| Formula | System | Functional | Remark | ¹⁷O NMR quadrupolar coupling parameter C_Q [MHz] | η (EFG) |
|---|---|---|---|---|---|
| amorphous-phase InGaZnO4 | O atom (neighbours Zn at 2.10 Å (which has 4 O), In at 2.11 Å (4 O), In at 2.28 Å (5 O), In at 2.42 Å (5 O); 2.45 Å from the defect) at an O vacancy (charge 0; the missing O was bonded to 3 In; nearest metals In at 1.7 Å, In at 1.8 Å, In at 2.1 Å, Zn at 3.1 Å and In at 3.2 Å) | HSE06 on r2SCAN geometries | such values missed their lab check; a learned potential made the glass | 4.78 | 0.05 |